First-principles data

[r²SCAN+rVV10] H adsorbed on clean Cu(110), coverage 22.3 nm⁻², removal of one surface atom as Cu(g), lateral cell area of 0.72 nm² (remark: not checked against measurements; an upper bound): removal energy (at the easiest site found, with any ligands taken from the surface) = 4.39 eV
[PBE0-D3(BJ)] gaseous Ti(SiH3)(NMe2)3: Ti-Si distance (centre to ligand) = 2.607 Å, Ti-N distance (centre to ligand) = 1.878 Å, intrinsic atomic orbital charge on the central Ti = 1.17 e, Bader charge on the central Ti = 1.93 e